Simulation summary

We ran DFT-PBEsol on a neutral C interstitial in MgLaSn (P4/nmm) (24-atom cell, from the pure elements) and found that its defect formation energy is 1.3 eV. When a neutral vacancy on the tin sublattice (site 7 of 7) in Sn7Ge4Si (P3m1, No. 156) (36-site supercell, all Δμ = 0 relative to the elemental phases) is calculated with DFT-HSE06 (remark: doubtful: it includes the strain energy of another functional's geometry), the defect formation energy is 3.1 eV. We ran PET-MAD-S 1.6 (machine-learned potential) on a neutral zinc-on-palladium antisite defect (site 4 of 4) in intermetallic Pd9ZnBi2 (P4/mmm, No. 123) (24-site supercell, all Δμ = 0 relative to the elemental phases) and found that its defect formation energy is -0.4 eV. When a neutral vacancy on the boron sublattice in CuCaBN (P4/nmm, No. 129) (32-site supercell, all Δμ = 0 relative to the elemental phases) is calculated with DFT-PBEsol, the defect formation energy is 2.7 eV. When a neutral vacancy on the aluminum sublattice in intermetallic YScPt4Al2 (P-6m2, No. 187) (32-site supercell, all Δμ = 0 relative to the elemental phases) is calculated with r2SCAN+SOC (remark: doubtful: it includes the strain energy of another functional's geometry), the defect formation energy is 3.0 eV. When a neutral sodium-on-ruthenium antisite defect in sodium strontium ruthenium oxide NaSr2RuO6 (P21/c, No. 14) (40-site supercell, all Δμ = 0 relative to the elemental phases) is calculated with OFR2 (remark: doubtful: it includes the strain energy of another functional's geometry), the defect formation energy is 8.1 eV. When a neutral vacancy on the scandium sublattice (3-fold site) in scandium carbide Sc3C (R-3m, No. 166) (36-atom supercell, Sc-rich conditions) is calculated with DFT (LDA) (remark: doubtful: it includes the strain energy of another functional's geometry), the defect formation energy is 4.3 eV. When a neutral Ca vacancy in CaPdAu (C2/m) (36-atom cell, from the pure elements) is calculated with DFT-HSE06 (remark: doubtful: it includes the strain energy of another functional's geometry), the defect formation energy is 1.3 eV.